Calculations on calcium monosilicide (P212121, orthorhombic) with DFT-r2SCAN yield a m_h* (∥ b) of 0.74 mₑ, a hole effective mass along [100] of 0.86 mₑ and a hole effective mass along the c axis of 1.1 mₑ.
Calculations on NbNi3Zn2 (P4/mmm, tetragonal) with DFT-r2SCAN yield a Re(ε) at 633 nm of -8.3 and an Im(ε) at 633 nm of 19.
Calculations on Ba3Fe2O6 (I4/mmm, tetragonal) with r2SCAN+U yield an incompressibility of 105 GPa.
With DFT-r2SCAN, we obtain for ordered AgIn1.5Ga4.5 (Immm, orthorhombic) a mean Ag Bader volume of 19.7 Å3, a mean In Bader volume of 23.1 Å3 and a mean Ga Bader volume of 18.7 Å3.
With DFT-r2SCAN, we obtain for TiGa3 (I4/mmm, tetragonal) a partial DOS of Ti 3d states at E_F per eV and Ti atom of 0.72, a partial DOS of Ga 4s states at E_F per eV and Ga atom of 0.019 and a partial DOS of Ga 4p states at E_F per eV and Ga atom of 0.087.
Calculations on Ni2Rh (Immm, orthorhombic) with DFT-r2SCAN yield an absorptive part of the interband relative permittivity at 0.5 eV of 105, an absorptive part of the interband relative permittivity at 0.75 eV of 80, an absorptive part of the interband relative permittivity at 1 eV of 56, an absorptive part of the interband relative permittivity at 1.25 eV of 47, an absorptive part of the interband relative permittivity at 1.5 eV of 39 and an absorptive part of the interband relative permittivity at 2 eV of 27.
With r2SCAN+rVV10, we obtain for La3TiSe6 (Cmc21, orthorhombic) a net magnetization of 0.1 μB/atom.
Calculations on Sr2Zn4In3Ga (P-4m2, tetragonal) with DFT-r2SCAN yield a perceptual lightness L* of 80, a CIELAB red-green coordinate a* of 1, a CIELAB b* of 2 and a chroma C* of 3.
Calculations on Cs2KNaTe2 (Ibam, orthorhombic) with r2SCAN+rVV10 yield a Bader partial charge averaged over Cs sites of 0.74 e, a Bader partial charge averaged over K sites of 0.74 e, a Bader partial charge averaged over Na sites of 0.82 e and a Bader partial charge averaged over Te sites of -1.52 e.
Calculations on YPt2Au (I-4m2, tetragonal) with DFT-r2SCAN yield a density of electronic states at ε_F of 0.24 per eV per atom.
With r2SCAN+rVV10, we obtain for Na4LiPa3Te8 (R-3m) a magnetisation μ_0M of 0.093 T and a Fermi-level spin polarization of 100 %.
With r2SCAN+SOC, we obtain for ordered Cd0.875Zn0.125Te (F-43m, cubic) a spin-orbit-induced spin splitting in the valence band of 0.00 meV and a spin splitting Δ_CB of 0.00 meV.